DFT results

Formula  System  Functional  Remark  log10(r_net / s⁻¹) per site at 150 °C, competing reactions neglected  log10(r_net / s⁻¹) per site at 250 °C, competing reactions neglected  log10(r_net / s⁻¹) per site at 350 °C, competing reactions neglected
amorphous HfO₂ surface with an OH density of 6.7 nm⁻²  reaction [C6H5N]H* + Hf(NMe2)4 → [C6H5N]Hf(NMe2)3* + HNMe2 (Hf(NMe2)4 = tetrakis(dimethylamido)hafnium) at a full inhibitor layer of aniline (bound by aniline + OH* → C6H6N* + H2O; 4.2 per nm²), less one molecule per cell,, A = 1.19 nm², P = 10 Pa  transition-state theory on rev-vdW-DF2//r2SCAN+rVV10  not checked against measurements; one patch of a glass that a learned potential made; with estimated vibrations  -12.9  -11.8  -11.1